First-principles data

According to HSE06, Bi2LaO4I (#123) has a calculated band gap E_g of 1.98 eV.

According to HSE06, Bi3YO6 (#206) has a calculated band gap E_g of 3.57 eV.

According to HSE06, Cs5Te3 (I4/m) has a calculated band gap E_g of 1.28 eV.

At the HSE06 level, SnBeAg2S4 (#121) shows a calculated band gap E_g of 1.45 eV.